{"formula": "ZrCr2S4", "sg": "C2/m, monoclinic", "case": "temp. 300 K", "xc": "r²SCAN", "remark": "metallic, and in good metals electrons carry most of the heat; the lattice part leaves out scattering by electrons, so may be too high", "lattice thermal conductivity [W/(m K)]": 4.6, "isotopically pure lattice thermal conductivity [W/(m K)]": 4.7, "lattice thermal conductivity in 100 nm grains [W/(m K)]": 3.1, "lattice thermal diffusivity [mm²/s]": 2.3, "isochoric heat capacity [MJ/(m³ K)]": 2.01, "heat capacity weighted anharmonic linewidth percent of frequency": 1.8}